Computed values

The reaction Ga-O + HBr → Ga-Br + H-O of one molecule with one Ga-O bond in a-Ga2O3 (at one 2.01 Å bond picked as typical, with the attacked Ga bonded to 6 O, and the leaving O to 3 Ga at angles of 112° and 136° to the bond) was studied in rev-vdW-DF2 on r2SCAN+rVV10 geometries (remark: the same calculation in r2SCAN+rVV10 missed its lab check on reaction energies; a learned potential made the glass; other bonds change too; the search is unsure in glasses with a metal; the molecule falls apart with no barrier; includes a lasting rearrangement of the glass), where its net reaction energy E_rxn (reference: molecule in vacuum and empty glass matrix, negative values favorable) equals 2.06 eV.
A substitutional Ru impurity at the Zr site in monoclinic zirconium oxide (charge -3, spin 1/2, about C1 symmetry, nucleus: O with 3 Zr at 2.07 to 2.16 Å, 2.99 Å from the atom with the most spin) was studied in HSE06 (remark: this charge is never the stable one), where its isotropic ¹⁷O HFCC equals -17.9 MHz, its ¹⁷O dipolar hyperfine coupling T (A∥ = a_iso + 2T) equals -3.24 MHz, its CQ(¹⁷O) equals -0.42 MHz, its asymmetry of the EFG tensor equals 0.25, its net unpaired spin inside the atomic Voronoi polyhedron equals 0.027 electrons and its s-projected spin magnetization within the atom's PAW sphere equals 0.002 electrons.
Within r2SCAN+rVV10, HBr on alpha-Al2O3(1-102) bearing 4.1 singly coordinated OH and 4.1 bridging OH per nm² (coverage 0.82 per nm², intact) (remark: not checked against measurements; at best metastable, as a reacted form is lower in r2SCAN+rVV10) is found to have an adsorption energy, negative when adsorption is favourable of -0.43 eV.
Within PBEsol on HSE06 geometries, a substitutional Pb impurity at the Hf site in monoclinic hafnium dioxide (P21/c) (charge -1, spin 1/2, about C1 symmetry, nucleus: O with 2 Hf at 1.99 to 2.08 Å and 1 Pb at 2.18 Å, 2.18 Å from the atom with the most spin) (remark: this charge is never the stable one) is found to have an isotropic ¹⁷O HFCC of -52.4 MHz, a ¹⁷O dipolar hyperfine coupling T (A∥ = a_iso + 2T) of -14.0 MHz, a CQ(¹⁷O) of -2.52 MHz and a net unpaired spin inside the atomic Voronoi polyhedron of 0.091 electrons.
Within binary-encounter-Bethe (BEB) theory on G0W0 levels//ωB97X-D3(BJ), gaseous GaMe2(OtBu) (name: (tert-butoxo)dimethylgallium) (remark: not checked against measurements) is found to have a 10 eV total electron ionisation (EI) cross-section of 0.0590 Å², a 12 eV total electron ionisation (EI) cross-section of 0.644 Å², a 15 eV total electron ionisation (EI) cross-section of 2.76 Å², a 20 eV total electron ionisation (EI) cross-section of 8.02 Å², a 30 eV total electron ionisation (EI) cross-section of 15.5 Å² and a 50 eV total electron ionisation (EI) cross-section of 21.6 Å².
Within HSE06, Pca21 HfO2 with Se replacing 1.56% of the anions (stress-free, Hf32O63Se cell) (remark: not checked against measurements) is found to have a ⟨ε∞⟩ of 4.53.
Within ωB97X-D3(BJ), the oxidative addition reaction RuCl4 + CH3CH2I → Ru(C2H5)Cl4I in the gas phase is found to have a C–I bond length (reacting bond, second reactant) of 2.13 Å, a C–I Mayer bond order in the second reactant (reacting bond) of 1.03 and a Hirshfeld atomic charge of C at the reaction center in reactant 2 of -0.08 e.
Within LAK on r2SCAN geometries, an O atom (bonded to 1 Ga and 3 Zn; 3.53 Å from the defect) at an O vacancy (charge +2; the missing O was bonded to 1 Ga and 2 Zn; nearest metals Ga at 2.4 Å, Zn at 2.7 Å, Zn at 2.7 Å, Zn at 2.7 Å and Zn at 2.8 Å) in a-GaZnO (Ga:Zn = 1:5) (remark: such values missed their lab check; a learned potential made the glass) is found to have a ¹⁷O quadrupole coupling constant (C_Q) of 4.05 MHz.
the reaction Ru(cymene)(tmm)* → Ru(cymene)* + tmm* on Ru(0001) precovered with 7.5 O per nm² (1.59 nm² cell, cymene: p-cymene, tmm: trimethylenemethane) was studied in harmonic transition-state theory on optB88-vdW//rev-vdW-DF2 (remark: the same calculation in rev-vdW-DF2 missed its lab check on clean surfaces' barriers; only an estimate, as no saddle converged; may be too fast, as any rise to the separated fragments isn't counted), where its base-10 logarithm of the forward reaction rate constant in s⁻¹ at 200 °C equals 10.8, its base-10 logarithm of the forward reaction rate constant in s⁻¹ at 300 °C equals 11.1 and its base-10 logarithm of the forward reaction rate constant in s⁻¹ at 400 °C equals 11.4.
Within PBEsol, interstitial boron in the Σ5 (310)[001] symmetrical tilt grain boundary of face-centred cubic Cu (one B atom per 0.20 nm² of boundary, pulled along its normal at 0 K with the lateral lattice held, 40-site bicrystal 3.6 Å across at its narrowest with boundaries 12 Å apart, strain counted from the clean bicrystal's length, tension positive) is found to have a σnn(ε = 18%) of 19.7 GPa and a σnn(ε = 19.5%) of 20.2 GPa.
An In atom (bonded to 6 O; 2.71 Å from the defect) at an O vacancy holding two H (charge +2; as one H on metal and a hydroxyl; the missing O was bonded to 3 In and 1 Zn; nearest metals In at 2.1 Å, In at 2.3 Å, Zn at 2.3 Å, In at 2.6 Å and Ga at 3.3 Å) in a-InGaZnO (In:Ga:Zn = 4:1:1) was studied in LAK on r2SCAN geometries (remark: such values missed their lab check, which had only other elements; a learned potential made the glass), where its C_Q(¹¹⁵In) equals -144 MHz.
an MFM capacitor of tetragonal (P4mm) KNbO3 (001) with its Ir-terminated IrAl(001) top and bottom electrodes shorted (16 cation planes thick, ending in NbO2 below and KO above, CsCl-type IrAl strained to fit the film, abrupt single-domain model, polarized toward the top interface) was studied in r2SCAN+rVV10 (remark: not checked against measurements; the electrode is strained by up to 6.1%; carriers spilled into the film in r2SCAN+rVV10, so barriers and fields reflect a pinned band edge, not the interface), where its polarization perpendicular to the film for the geometry of its central layers, taken at zero electric field equals 33.3 μC cm⁻².
the aqueous cleavage of the Si-N bond of SiF3-NHSiH3 (a cluster model of silicon nitride) by HF (1 further explicit water, etchant at 1 mol/L, associative path) was studied in ωB97M-V/C-PCM//B3LYP-D4 (remark: this method missed its lab check), where its free energy of adduct intermediate IM3 with respect to the isolated reactants at 25 °C equals -37.0 kJ mol⁻¹ and its ΔG(separated reactants → product complex) at 25 °C equals -61.4 kJ mol⁻¹.
The N–O complex (N_P–O_P) in zinc-blende gallium(III) phosphide (F-43m) (charge 0, Cs symmetry, local vibrational mode: the highest of 5) was studied in RPBE at r2SCAN's lattice, where its harmonic vibrational frequency (64-site supercell, single k-point) equals 487 cm-1.
Within HSE06 (relaxed in HSE06), hydrogen interstitial (H_i) in amorphous In-Ti oxide with In:Ti = 5:1 (Fermi level at the conduction band minimum, against ½H2) (remark: a learned potential made the glass; not checked against measurements; single trapped electrons weren't searched, and may be lower in hybrids) is found to have a standard deviation over samples of the formation energy at the most stable site, charge +1 of 0.23 eV and an inter-sample SD of ΔEf at the energetically preferred site in the -1 charge state (only the hydride included in the -1 state) of 0.16 eV.
Within r2SCAN on r2SCAN+rVV10 geometries, one triplet O2 molecule in a-SnO2 (remark: not checked against measurements; a learned potential made the glass; the search can miss sites where the gas takes an electron or reacts) is found to have a median lowest-site insertion energy E_ins (5 cells, free-gas reference, negative = bound) of 1.34 eV.
Within PBEsol on r2SCAN geometries, substitutional platinum on an palladium site in a-Pd80Si20 (mean over sites) (remark: not checked against measurements; a learned potential made the glass) is found to have a substitution energy with bulk Pt and bulk Pd as reference states of 0.06 eV.
A recoiling Al atom in AlAs (F-43m) (bonded to 4 As, 144-atom cell at 0 K, kicked along [0.34 0.92 -1], 49° from pointing at a bonded neighbour, on a line that passes 1.0 Å from the Al atom 3.9 Å ahead, one trajectory after a recoil of 9.95 eV) was studied in r2SCAN molecular dynamics, where its recoil atom displacement after 3.99 fs equals 0.33 Å, its recoil atom displacement after 5.35 fs equals 0.45 Å, its recoil atom displacement after 8.16 fs equals 0.67 Å, its recoil atom displacement after 11.12 fs equals 0.89 Å, its recoil atom displacement after 15.85 fs equals 1.22 Å and its recoil atom displacement after 24.27 fs equals 1.75 Å.
A Ga atom (bonded to 4 O; 3.11 Å from the defect) at interstitial H (charge -1; as H on metal; nearest metals Zn at 1.6 Å, Zn at 1.8 Å, Ga at 3.1 Å, Ga at 3.2 Å and Zn at 3.3 Å) in a-GaZnO (Ga:Zn = 1:1) was studied in r²SCAN (remark: such values missed their lab check; a learned potential made the glass; usually not the lowest form at this charge), where its C_Q(⁷¹Ga) equals 13.7 MHz and its asymmetry ηQ of the quadrupole coupling tensor equals 0.26.
Within BEEF-vdW on rev-vdW-DF2 geometries, an ordered monolayer of the phosphonic acid C11H25O4P (R-PO(OH)2 → RPO3H* + H*, R = 11-hydroxyundecyl, H* on a surface anion) on bare (10-10)-oriented AlN surface (remark: not checked against measurements; a small difference, which magnifies errors; at one density or more, protons moved, so the layer isn't quite the equation's product; at one density or more, the molecules pull a cation off the surface, and may etch it) is found to have a reaction energy per additional molecule as coverage goes from 3.24 to 4.32 nm⁻² (negative if favourable) of -2.9 eV.
An O atom (bonded to 4 In at 2.10 to 2.35 Å) in a-InGaO (In:Ga = 3:1) (defect-free, quenched sample 7) was studied in HSE06 on r2SCAN geometries (remark: such values missed their lab check; a learned potential made the glass), where its ¹⁷O quadrupole coupling constant (C_Q) equals 2.93 MHz.
The reaction Ga* + 3 F* + 2 H2O(g) → Ga vacancy + GaF(OH)2(g) + 2 HF(g) at a top Ga atom (originally bonded to 5 F) on 5-fold site on the GaF3(01-12) surface (2.01 nm² cell) was studied in HSE06-D3(BJ)//r2SCAN+rVV10 (remark: r2SCAN+rVV10 missed its lab check on which materials etch), where its overall ΔE per removed atom equals 4.58 eV.
A Si dangling bond (backed by two Si and one Ge, a centre of the Pb family) near the interface of SiO2 on Si0.5Ge0.5(001) strained to Si (0.9 Å into the Si0.5Ge0.5 from interface 1, total charge 0, reaction: Si-H → bare Si + H in a nearby bond) was studied in r2SCAN + transition-state theory with a kT/h prefactor (remark: one path at one site in one model; more than one step, with one saddle converged; the products have a lower arrangement; the same calculation in HSE06 missed its lab check), where its log10 kr (s⁻¹, ZPE-corrected, T = 125 °C) equals 6.3 and its log10 kr (s⁻¹, ZPE-corrected, T = 400 °C) equals 9.3.
The Ti–O complex (Ti_Si–O_i) in 4H-silicon carbide (P63mc) (4H polytype, charge 0, on the C site with 4 Si at 1.88 to 1.90 Å and the Si site with 4 C at 1.88 to 1.89 Å, atom: O with 1 C at 1.41 Å, 1 Si at 1.62 Å and 1 Ti at 1.91 Å, part of the defect) was studied in r2SCAN ΔSCF (remark: such values missed their lab check), where its O 1s binding energy minus that of oxygen substituting for carbon in charge state +2 equals -1.53 eV, its initial-state O 1s binding-energy shift with respect to the O_C defect with charge +2 equals -2.28 eV and its final-state contribution to the O 1s core-level shift relative to O on the C site in charge state +2 equals 0.75 eV.